DFT results

| Crystal | Case | Functional | Remark | Isotropic ⁶⁹Ga hyperfine coupling [MHz] | Principal ⁶⁹Ga hyperfine value (smallest in size) [MHz] | Principal ⁶⁹Ga hyperfine value (middle in size) [MHz] | Principal ⁶⁹Ga hyperfine value (largest in size) [MHz] |
|---|---|---|---|---|---|---|---|
| amorphous oxide with a metal composition of In:Ga:Zn = 1:3:2 | Ga atom (neighbours O at 1.84, 1.84 and 1.87 Å; nearest metal Zn at 2.79 Å; 1.93 Å from the defect) with the most spin in its sphere at an O vacancy with one H 3.9 Å away (charge 0; as H on metal; the missing O was bonded to 2 Ga and 1 Zn; the metals nearest to the vacant site are Zn at 1.4 Å, Ga at 1.9 Å, Ga at 2.3 Å, Zn at 3.1 Å and Zn at 3.7 Å) | r²SCAN | not checked against measurements; a learned potential made the glass; this method's Ga and In couplings were 30 to 70% too small in two measured radicals; the isotropic part lacks core polarization; this form is never the stable one in HSE06 | 1335 | 1263 | 1266 | 1475 |
| Ga-Zn-O in the amorphous phase (Ga:Zn at. ratio 2:1) | Ga atom (neighbours O at 1.82, 1.86 and 1.87 Å; nearest metal Ga at 2.80 Å; 1.78 Å from the defect) at an O vacancy with one H 3.6 Å away (charge 0; as H on metal; the missing O was bonded to 2 Ga and 1 Zn; the metals nearest to the vacant site are Ga at 1.6 Å, Ga at 1.8 Å, Zn at 2.1 Å, Ga at 3.2 Å and Ga at 3.3 Å) | HSE06 on r2SCAN geometries | not checked against measurements; a learned potential made the glass; this method's Ga and In couplings were 30 to 70% too small in two measured radicals; the isotropic part lacks core polarization; this form is never the stable one in HSE06 | 805 | 750 | 751 | 913 |
| InGaZnO4 (amorphous, low density, 5.24 g/cm³) | Ga atom (neighbours O at 1.81, 1.87 and 1.87 Å; nearest metal Ga at 2.92 Å; 2.26 Å from the defect) with the most spin in its sphere at an O vacancy holding one H (charge 0; as H on metal; the missing O was bonded to 2 Ga and 1 Zn; nearest metals Ga at 1.7 Å, Zn at 2.0 Å, Ga at 2.3 Å, Zn at 3.0 Å and Zn at 3.4 Å) | LAK on r2SCAN geometries | not checked against measurements; a learned potential made the glass; it may ionize in a larger cell; the isotropic part lacks core polarization; this form is never the stable one in HSE06 | 1010 | 952 | 954 | 1123 |
| amorphous oxide with a metal composition of In:Ga:Zn = 1:2:1 | Ga atom (neighbours O at 1.83, 1.84 and 1.89 Å; H at 1.63 Å; nearest metal In at 2.94 Å; 1.63 Å from the defect) at an O vacancy holding one H (charge 0; as H on metal; the missing O was bonded to 2 In and 1 Ga; nearest metals Ga at 2.0 Å, In at 2.1 Å, In at 2.2 Å, In at 3.2 Å and Zn at 3.3 Å) | HSE06 on r2SCAN geometries | not checked against measurements; a learned potential made the glass; it may ionize in a larger cell; this method's Ga and In couplings were 30 to 70% too small in two measured radicals; the isotropic part lacks core polarization; this form is never the stable one in HSE06 | 407 | 386 | 388 | 446 |
| non-crystalline Ga2O3 | Ga atom (neighbours O at 1.84, 1.86, 1.87 and 1.87 Å; nearest metal Ga at 2.89 Å; 6.69 Å from the defect) at an O vacancy holding one H (charge 0; as H on metal; the missing O was bonded to 3 Ga; nearest metals Ga at 2.0 Å, Ga at 2.1 Å, Ga at 2.1 Å, Ga at 3.0 Å and Ga at 3.2 Å) | LAK on r2SCAN geometries | not checked against measurements; a learned potential made the glass; the isotropic part lacks core polarization; this form is never the stable one in HSE06 | 59.6 | 57.2 | 57.4 | 64.2 |